Calculated properties

NbV$_{2}$Ga$_{2}$, slab cut parallel to the (001) plane, approximately 10 Å in thickness, {110}-oriented in the parent tetragonal frame, tantalum in place of the outermost vanadium by DFT-PBEsol → density of states N(E) averaged over approximately E$_{F}$ ± 0.2 eV 0.828 states/eV per atom
Cu$_{2}$GeS$_{3}$ in Cmc2$_{1}$, no. 36, (110)-oriented surface, film thickness 11.1 Å by DFT-HSE06 → average nearest-neighbour interatomic distance 2.216 Å, separation of the film's two opposite outermost atomic planes 9.749 Å, shortest interatomic distance 2.134 Å
PdAgSn$_{4}$ in P4/mmm, no. 123, (101)-oriented surface, film thickness 7.6 Å by DFT-r2SCAN → work function 4.3 eV
L12 Ni$_{3}$Ge, Au at the Ni position, with 4.17% gold by DFT-HSE06 → density of states N(E) averaged over approximately E$_{F}$ ± 0.4 eV 0.296 states/eV per atom
AgCuSnTe$_{3}$ in P2$_{1}$/m, no. 11, (010)-oriented surface, film thickness 6.4 Å by HISS → calculated band gap 0.4 eV
In3Al2Sb5 in Imm2 by DFT-r2SCAN → volume per atom 33 Å^3/atom
Cs$_{2}$TlCl$_{5}$ in I4mm, no. 107, (100)-oriented surface, film thickness 11.6 Å by DFT (LDA) (remark: doubtful: it includes the strain energy of another functional's geometry) → E$_{surf}$ 0.2 J m-2
Sb$_{6}$S$_{4}$Se$_{2}$Te$_{3}$, neutral Sb-on-S antisite defect (site 3 of 4) in a sheet, 30-atom supercell, elemental reference states by DFT (LDA) (remark: doubtful: it includes the strain energy of another functional's geometry) → formation enthalpy 1.1 eV
MgTaRh$_{2}$ in I4/mmm, no. 139, neutral Ta vacancy, 32-atom supercell by DFT-PBEsol → density of states N(E) averaged over approximately E$_{F}$ ± 0.4 eV 0.427 states/eV per atom
Pt$_{9}$Ag$_{5}$Au in Cm, no. 8 by DFT-PBEsol → density of states N(E) averaged over approximately E$_{F}$ ± 0.4 eV 0.848 states/eV per atom, alloy formation enthalpy from the R$\bar{3}$m parent compounds Pt$_{3}$Au$_{2}$ and Pt$_{3}$Ag$_{2}$ -4.819 meV atom⁻¹
β-Cr2N in P-31m by DFT-HSE06 → density of states N(E) averaged over approximately E$_{F}$ ± 0.2 eV 0.604 states/eV per atom
KBO$_{2}$ in R$\bar{3}$c, no. 167, neutral B vacancy, 48-atom supercell, elemental reference states by r2SCAN+D4 → formation enthalpy 9.0 eV